Calculated properties

Q: What does LDA give for ScGe2SbTe5 (P3m1, no. 156) (-1.2% biaxial strain in the (0001) plane)?
A: The atomic volume is 26.8 Å3/atom.

Task: estimate the PBEsol result for NaSn3 (Pm-3m) (-1.2% uniaxial strain along [001]) (remark: without LO-TO splitting).
Answer: ω_max(Γ) 174 cm⁻¹

Q: What does PBE give for V3PdZn8 (P4/mmm) (remark: not the ground state; doubtful)?
A: The lattice parameter along the a axis is 3.828 Å, the lattice parameter c is 11.69 Å, the ρ is 7.585 g/cc and the mean nearest-neighbor separation is 2.706 Å.

Q: What does r2SCAN give for MnB2 (P6/mmm, no. 191) (-2.4% biaxial strain in the (11-20) plane) (remark: not the ground state; doubtful)?
A: The strain energy is 9.232 meV atom⁻¹ and the average of the two in-plane principal stresses (tension taken as positive) is -7.994 GPa.

Task: estimate the PBEsol result for WPO5 (P4/nmm, no. 129) (remark: doubtful).
Answer: near-Fermi-level density of states (DOS, window half-width ≈ 0.4 eV) 0.375 states/eV per atom

Q: What does r2SCAN give for HfTi3Si2Ge2 (Pm) (-1.2% uniaxial strain along [100])?
A: The theoretical band-gap energy is 0.00 eV.

Task: estimate the r2SCAN result for ScPb2SbO6 (P4/mmm, no. 123) (+2.4% biaxial strain in the (100) plane).
Answer: atomic volume 13.8 Å3/atom

Q: What does WC give for Heusler VNi2Sn (remark: doubtful: it includes the strain energy of another functional's geometry)?
A: The enthalpy of formation is -0.16 eV/atom.

Q: What does PBE give for MnPtAgGe (F-43m, no. 216)?
A: The net spin moment is 1.04 μ_B/atom.

Task: estimate the rVV10 result for Sn5Cd3O8 (Cm).
Answer: avg. NN distance at the Cd site (2 neighbors) 2.352 Å

Q: What does MACE-MPA-0 (machine-learned potential) give for CoCu3Al3 (R3m, no. 160)?
A: The atomic volume is 12.9 Å3/atom.

Q: What does PBEsol give for GaAlAsSb (P3m1, no. 156)?
A: The theoretical minimum direct band gap is 0.250 eV.